{"compound": "CaP2O4F4", "space_group": "C2/c, #15", "method": "DFT (PBEsol)", "energy of Ce³⁺'s relaxed 5d level [eV]": 4.15}